DFT results

formula  symmetry  functional  remark  ratio of electrical conductivity to relaxation time at 600 K without doping [×10¹⁸ per Ω m s]  ratio of electrical conductivity to relaxation time at 900 K without doping [×10¹⁸ per Ω m s]
MgCa2Sb2  No. 36  r²SCAN + spin-orbit coupling  The undoped crystal's own electrons and holes change the coefficient by 10 μV/K or more up to 10¹⁸ per cm³ at 900 K, and the second set's often at heavier doping and lower temperature too. Those values hang on the gap, and on giving electrons and holes the same relaxation time. r2SCAN usually makes a gap too narrow. HSE06 gives these bands a gap of 0.85 eV  0.0038  0.065